The H_i–Sn_Si center in low quartz (silica) (charge 0, spin 1/2, about C1 symmetry, nucleus: O with 1 Si at 1.60 Å and 1 Sn at 2.01 Å, 2.01 Å from the atom with the most spin) was studied in r²SCAN on HSE06 geometries, where its ¹⁷O nuclear quadrupole coupling e²Qq/h equals -4.04 MHz and its Voronoi spin population of the atom equals 0.133 electrons.